Crystal & Space group & experiment & Functional & Remark & Result \\
\hline
CmBO₃ & Pnma, orthorhombic & - & r2SCAN+rVV10 & - & largest atom-resolved magnetic moment 6.46 μB; net magnetization 0.00 T; energy of the lowest non-ferromagnetic order relative to the ferromagnetic state -6 meV per magnetic atom \\
LuRu₃BeB & P6̄m2, hexagonal & - & r2SCAN meta-GGA & - & largest atom-resolved magnetic moment 0.20 μB; net magnetization 0.09 T; absolute value of the spin polarization at EF 12 %; energy of the lowest non-ferromagnetic order relative to the ferromagnetic state 2 meV per magnetic atom \\
RbGdTeS & Pmmn & - & r2SCAN+rVV10 & - & largest atom-resolved magnetic moment 6.98 μB; net magnetization 0.00 T; energy of the lowest non-ferromagnetic order relative to the ferromagnetic state -3 meV per magnetic atom \\
NaMnSi₂O₆ & C2/c, monoclinic & - & r2SCAN meta-GGA & the magnetic order is undecided & largest atom-resolved magnetic moment 3.28 μB; net magnetization 0.44 T; energy of the lowest non-ferromagnetic order relative to the ferromagnetic state -1 meV per magnetic atom \\
KAgPO4 & Pccm & - & r2SCAN meta-GGA & - & largest atom-resolved magnetic moment 0.38 μB; net magnetization 0.00 T; energy of the lowest non-ferromagnetic order relative to the ferromagnetic state -59 meV per magnetic atom \\
FeCrVO₇ & R3, rhombohedral & - & PBE+U & - & largest atom-resolved magnetic moment 3.86 μB; net magnetization 0.00 T; energy of the lowest non-ferromagnetic order relative to the ferromagnetic state -9 meV per magnetic atom \\
Li3MnN2 & Ibam & - & r2SCAN meta-GGA & - & largest atom-resolved magnetic moment 2.91 μB; net magnetization 0.21 T; absolute value of the spin polarization at EF 36 %; energy of the lowest non-ferromagnetic order relative to the ferromagnetic state -115 meV per magnetic atom \\
CuCo2(CN)3 & Cmc21 & - & r2SCAN meta-GGA & the magnetic order is undecided & largest atom-resolved magnetic moment 1.68 μB; net magnetization 0.00 T; absolute value of the spin polarization at EF 0.0 %; energy of the lowest non-ferromagnetic order relative to the ferromagnetic state -1 meV per magnetic atom \\
MnGaSi & P4/nmm, tetragonal & - & DFT (PBE) & - & largest atom-resolved magnetic moment 1.60 μB; net magnetization 0.44 T; absolute value of the spin polarization at EF 64 %; energy of the lowest non-ferromagnetic order relative to the ferromagnetic state 10 meV per magnetic atom \\
Lu₂Co₁₅Cu₂ & R3̄m, rhombohedral & - & r2SCAN meta-GGA & - & largest atom-resolved magnetic moment 1.90 μB; net magnetization 1.24 T; absolute value of the spin polarization at EF 54 % \\
LiFeTiO4 & Cm & LiFeTiO4 (spinel, Fd-3m): saturation moment per atom = 0.02 μB (quenched from 1000 °C) & r2SCAN+U & the magnetic order is undecided & largest atom-resolved magnetic moment 3.96 μB; net magnetization 0.40 T; energy of the lowest non-ferromagnetic order relative to the ferromagnetic state -76.1 meV per magnetic atom \\
VMo₃O₆ & R3, rhombohedral & - & r2SCAN+U+rVV10 & - & largest atom-resolved magnetic moment 1.70 μB; net magnetization 0.10 T; energy of the lowest non-ferromagnetic order relative to the ferromagnetic state -168 meV per magnetic atom \\
Li₂CrMoO₄ & Pmc2₁, orthorhombic & - & r2SCAN+rVV10 & - & largest atom-resolved magnetic moment 1.89 μB; net magnetization 0.13 T; absolute value of the spin polarization at EF 8 % \\
Li₈V₉O₁₂(AsO₄)₇ & Pm, monoclinic & - & r2SCAN+U & the magnetic order is undecided & largest atom-resolved magnetic moment 0.71 μB; net magnetization 0.12 T \\
Mn₂CuBe & P4/nmm, tetragonal & - & r2SCAN+rVV10 & - & largest atom-resolved magnetic moment 3.46 μB; net magnetization 0.00 T; absolute value of the spin polarization at EF 0.0 % \\
Ti₂O₃F & Amm2, orthorhombic & - & r2SCANh & - & largest atom-resolved magnetic moment 0.65 μB; net magnetization 0.00 T; energy of the lowest non-ferromagnetic order relative to the ferromagnetic state -88 meV per magnetic atom \\